{"formula": "Ge₂ZrTiO₈", "sg": "C222, #21", "case": "neutral vacancy on the O sublattice (next to 2 Ge, 2 O and 1 Ti), 36-atom cell", "xc": "DFT-PBEsol", "calculated widest gap near the Fermi level [eV]": 1.548, "calculated gap between filled and empty levels [eV]": 1.548}